Simulation summary

With r2SCAN, we obtain for the (001) surface plane of ordered Ba0.5Ca0.5O (space group I4_1/amd) (remark: perhaps lowered by a distortion) a specific surface energy of 0.56 J/m2.